Computed values

HSE06 hybrid DFT gives P on In's site near the interface of HfO2 on In-terminated InP(001) (3.6 Å into the InP from interface 1, the upper cation-terminated (001) face of InP against HfO2, at a site bonded to 4 P) (remark: one site in one model; a metastable level; includes a wider rearrangement of the stack; its depth differs with its charge; this method missed its lab check) a +2/+1 trap level above the InP valence band edge of 1.21 eV, an EC − Et (+2/+1, InP) of 0.11 eV, a trap energy ET − EV for the +2/+1 transition, with respect to the a-HfO2 valence band of 2.99 eV, an EC − Et (+2/+1, a-HfO2) of 2.56 eV, a +1/0 trap level above the InP valence band edge of 1.06 eV and an EC − Et (+1/0, InP) of 0.26 eV.